Computed values

Compound & Symmetry & Method & ΔE_f [eV atom⁻¹] \\
\hline
Rb4Cd2CS2 & P4/mmm & DFT (r2SCAN) & -0.03 \\